formula	case	method	remark	eigenvalue of A(²⁹Si) closest to zero [MHz]	median-magnitude eigenvalue of A(²⁹Si) [MHz]	²⁹Si A-tensor eigenvalue of greatest magnitude [MHz]
elemental silicon	Zr_i defect, charge +2, spin 1, about C3v symmetry, nucleus: Si with 4 Si at 2.35 to 2.53 Å and 1 Zr at 2.79 Å, 2.79 Å from the atom with the most spin, mean of 3 alike	DFT-HSE06	the isotropic part lacks core polarization	-1.02	5.56	6.10